compound, space group, theory, result
Sc2Al2AsS3, Imm2, r²SCAN, mean Al–neighbor distance (6 nearest neighbors) 2.622 Å
In3AlGa2P6, C2/m, GGA-PBEsol, mean Al–neighbor distance (6 nearest neighbors) 2.533 Å; mean Ga–neighbor distance (6 nearest neighbors) 2.559 Å
AlInNb2O8, Cm, r²SCAN, mean Al–neighbor distance (6 nearest neighbors) 1.964 Å; mean In–neighbor distance (6 nearest neighbors) 2.124 Å